ScMn₀.₇₂₂Ag₀.₂₇₈Ge in P6̄2m, random solid solution by r2SCAN → mean sizes of spin moments in atomic spheres (Sc) 0.11 μB, mean sizes of spin moments in atomic spheres (Mn) 3.58 μB
Cd₀.₆₂₅Cr₀.₃₇₅Se in P6₃mc, random solid solution by r2SCAN+rVV10 → mean sizes of spin moments in atomic spheres (Cr) 3.47 μB, mean sizes of spin moments in atomic spheres (Se) 0.05 μB
Fe₀.₇₅Mn₀.₂₅Si in P2₁3, random solid solution by r2SCAN → mean sizes of spin moments in atomic spheres (Mn) 2.27 μB, mean sizes of spin moments in atomic spheres (Fe) 1.17 μB, mean sizes of spin moments in atomic spheres (Si) 0.08 μB
Mg₀.₈₇₅Cr₀.₁₂₅S in Fm3̄m, random solid solution by r2SCAN → mean sizes of spin moments in atomic spheres (Cr) 3.45 μB